First-principles data

[HSE06 on r2SCAN geometries] initially bare Si(100), with buckled dimers (p(2×2)), then modified (added H: 6.8 per nm²), recoil ejection of H from the surface, kick along the outward normal to the H atom, which has 1 H-Si bond to the surface and is outermost, 1.18 nm² cell at 0 K (remark: the same calculation in r2SCAN missed its lab check on differences between elements' cohesive energies): frozen-atom removal energy (to take neutral H far away with every atom frozen) = 3.49 eV
[RPBE on r2SCAN geometries] hydroxylated monoclinic HfO2(-111), with 2.3 terminal OH, 2.3 bridging OH and 2.3 H2O per nm², recoil ejection of OH from the surface, outward momentum normal to the surface imparted to the entire OH moiety, attached via 1 O–Hf bond with its O lying 0.56 Å beneath the topmost atom, 1.31 nm² simulation cell, 0 K (remark: not checked against measurements): frozen-atom removal energy (to take neutral OH far away with every atom frozen) = 5.56 eV